formula & symmetry & case & theory & result \\
\hline
Li₂RhH₃ & Immm & - & linear response in r2SCAN & electron-phonon coupling constant λ (r2SCAN) 0.39 \\
Pb₅Po₃Se₂ & R-3m & - & r2SCAN+rVV10 & ΔHf -0.45 eV/atom \\
RbZrSF₃ & Pmma & - & r2SCAN+rVV10 & total magnetic moment per atom 0.00 Bohr magnetons per atom \\
half-Heusler TiIrSn & - & - & r2SCAN & hyperbolic bandwidth 0.00 eV; CIE 1976 a,b chroma 8; lightness L* 80; a* value -4; b* value 6; smallest principal plasma frequency ħω_p 3.06 eV \\
Mg₂GaTaO₆ & R3 & - & r2SCAN & ΔHf -2.82 eV/atom \\
BiSn₂Te₄ & R-3m & - & PBEsol & volumetric mass density 7.11 g/cm3; density of states at the Fermi energy 0.41 per eV per atom \\
Ba₂BiBrCl₆ & Imm2 & - & r2SCAN & ε∞ 4.03 \\
Hf₂Au₂GaAl & P-4m2 & - & HSE06 & total magnetic moment per atom 0.00 Bohr magnetons per atom \\
Ba₃Ga₂Al₃ & P6₃/mmc & - & r2SCAN+rVV10 & total magnetic moment per atom 0.00 Bohr magnetons per atom \\
LiTiO₂ & I4₁/amd & - & r2SCAN & ⟨ε2^inter⟩ (λ = 800–2500 nm) 20.2; spectrally averaged (700–1350 nm) volume-normalised absorption of a small nanosphere in water 9.8 μm² per μm³; spectrally averaged (400–700 nm) volume-normalised absorption of a small nanosphere in water 39.3 μm² per μm³ \\
Nb₈Pd & Fmmm & - & r2SCAN+rVV10 & current spin polarization P (majority minus minority) 0.0 %; square root of the Fermi-surface average of v_F² 4.95 10⁵ m/s; ħω_p (minimum over directions) 4.00 eV; ρ0λ 6.9 10⁻¹⁶ Ω m²; minimum ρλ over the transport axes 4.4 10⁻¹⁶ Ω m²; ρλ figure of merit along the least favorable axis 14.8 10⁻¹⁶ Ω m² \\
RbRh2TaO6 & R-3 & temperature: 300 & r2SCAN & four-phonon contribution to the total scattering rate of heat-carrying phonons at 300 K (BTE, r2SCAN) 9 %; thermal-conductivity-weighted median phonon mean free path at 300 K from r2SCAN BTE calculations 4.5 nm \\